Computed values

PBE predicts that rock salt yttrium arsenide(001) (5.8 Å film) (remark: doubtful) has a DOS near EF (about ±0.2 eV) of 0.043 states/eV per atom.